First-principles data

When a lone Mo adatom on the Mn-alloyed Ta(110) surface, with Mn in 25% of top-layer sites is calculated with RPBE (remark: not checked against measurements; a lower route may have been missed; the clean slab's structure differs between functionals; the added element's arrangement is assumed), the barrier for exchange with a surface atom is 0.686 eV. We ran r²SCAN+rVV10 on isolated Zn_ad on pseudomorphic Zn_2ML/Cu(100) (remark: not checked against measurements; a lower route may have been missed; the adatom is metastable, as it's lower once it enters or rearranges the surface; it may sink or react before it hops; the adatom is partly embedded, or the surface buckles under it; the added element's arrangement is assumed) and found that its barrier for exchange with a surface atom is 0.218 eV. We ran r²SCAN+rVV10 on an adsorbed Ru monomer on a pseudomorphic Cu double layer on W(110) (remark: not checked against measurements; the search for paths was incomplete; a lower route may have been missed; a lower site may have been missed; the adatom is metastable, as it's lower once it enters or rearranges the surface; it may sink or react before it hops; a saddle lies slightly off the traced path; the adatom is partly embedded, or the surface buckles under it; functionals disagree on its spin; the added element's arrangement is assumed) and found that its barrier for exchange with a surface atom is 0.324 eV. When a lone W adatom on the Mn-alloyed Al(111) surface, with Mn in 25% of top-layer sites is calculated with r²SCAN+rVV10 (remark: not checked against measurements; the adatom is metastable, as it's lower once it enters or rearranges the surface; the adatom is partly embedded, or the surface buckles under it; the added element's arrangement is assumed), the barrier for exchange with a surface atom is 0.343 eV.